Calculated properties

When AlFeCr$_2$ (Pmmm, no. 47) ((001) in-plane biaxial strain of +1.2%) is calculated with PET-OMat-S (machine-learned potential) (remark: without LO-TO splitting), the highest Γ-point phonon frequency is 409 cm^-1.

We ran PET-OMat-S (machine-learned potential) on Zn$_3$Mg$_2$STe$_4$ (R3m, no. 160) (remark: without LO-TO splitting) and found that its highest Γ-point phonon frequency is 300 cm^-1.

When W3Ir5 (Amm2) is calculated with HSE06 (remark: without LO-TO splitting), the highest Γ-point phonon frequency is 211 cm^-1.

We ran PBEsol on NbTa$_2$HfC$_4$ (P4/mmm, no. 123) (remark: without LO-TO splitting) and found that its highest Γ-point phonon frequency is 640 cm^-1.

When HfZnO$_3$ (R3c, no. 161) is calculated with r2SCAN (remark: without LO-TO splitting), the highest Γ-point phonon frequency is 758 cm^-1.

We ran PBEsol on RbCs$_3$Te$_2$ (P$\bar{4}$m2, no. 115) (remark: without LO-TO splitting) and found that its highest Γ-point phonon frequency is 80 cm^-1.

We ran CAM-B3LYP on GePb$_2$Te$_3$ (P$\bar{3}$m1, no. 164) (remark: without LO-TO splitting) and found that its highest Γ-point phonon frequency is 142 cm^-1.

When Ti$_2$Zr$_2$GeSi (P4mm, no. 99) ((001) in-plane biaxial strain of -1%) is calculated with r2SCAN (remark: without LO-TO splitting), the highest Γ-point phonon frequency is 349 cm^-1.

When In$_5$Cu (P4/mmm, no. 123) is calculated with PET-OMat-S (machine-learned potential) (remark: without LO-TO splitting), the highest Γ-point phonon frequency is 129 cm^-1.

We ran PET-OMAD-S (machine-learned potential) on ZrNbTi2Si4 (Pm) (remark: without LO-TO splitting) and found that its highest Γ-point phonon frequency is 436 cm^-1.

We ran rev-vdW-DF2 on Ti2Al (P63/mmc) (remark: without LO-TO splitting) and found that its highest Γ-point phonon frequency is 355 cm^-1.

We ran r2SCAN on chalcopyrite SnZnN$_2$ (remark: without LO-TO splitting) and found that its highest Γ-point phonon frequency is 661 cm^-1.